{"formula": "RbAuC₂", "sg": "P4/mmm, #123", "xc": "AFQMC", "E_coh per atom [eV per atom]": 4.697}
{"formula": "MgCdZnS₃", "sg": "P3m1, #156", "case": "under biaxial strain of -1.2% in the (0001) plane", "xc": "r²SCAN", "ε_zz (z normal to the (0001) plane) [%]": 0.932}
{"formula": "β-lithium antimonide", "case": "[110]–[001] shear strain: +1.2%", "xc": "HSE06", "lowest ω_opt(Γ) (< 0 if imaginary) [cm⁻¹]": 163.5}
{"formula": "Be₂Cd₃SeS₄", "sg": "Cm, #8", "xc": "GGA-PBEsol", "static ε_r": 9.5}
{"formula": "FrYSe₂", "sg": "R-3m, #166", "xc": "PET-MAD-S 1.6+D3(BJ) (machine-learned potential)", "C44 [GPa]": 17.38, "Hill-averaged Poisson ratio": 0.243, "polycrystalline longitudinal elastic wave velocity v_l [km s⁻¹]": 3.192, "speed of sound (shear waves, polycrystal) [km s⁻¹]": 1.861, "Debye temperature from elastic wave velocities [K]": 191.1}
{"formula": "Pb₃ZnSeTe₃", "sg": "Pm, #6", "xc": "r2SCAN+SOC", "theoretical E_gap [eV]": 0.35}
{"formula": "Nb5Ag", "sg": "Cmmm", "xc": "r2SCAN+rVV10", "electronic density of states near the Fermi level (within about 0.2 eV) [states/eV per atom]": 0.921}
{"formula": "TiAuZn2", "sg": "F-43m", "xc": "LAK", "atomic volume [Å3/atom]": 16.1}
{"formula": "ZnTiN2", "sg": "P3m1", "xc": "r²SCAN", "static ε_r": 214.4}
{"formula": "AsOF", "sg": "P21", "xc": "rVV10", "mean distance d_avg of the 3 nearest atoms from the As site [Å]": 1.836}
{"formula": "RhAl₃", "sg": "Pm-3n, #223", "xc": "optB88-vdW", "electronic density of states near the Fermi level (within about 0.2 eV) [states/eV per atom]": 0.185}
{"formula": "Ba2SnPbO6", "sg": "R3", "xc": "MACE-MPA-0 (machine-learned potential)", "atomic volume [Å3/atom]": 17.6}